DFT results

Zn_1 on Zr(0001)
functional: DFT (PBEsol)
shortest distance to an Zr atom at the transition state of the lowest-barrier hop: 2.73 Å
Δz from the clean surface's topmost atom, at the saddle point of the hop with the lowest activation energy: 2.05 Å
adatom spin moment magnitude (Hirshfeld) at the lowest-barrier hopping saddle point: 0.00 μ_B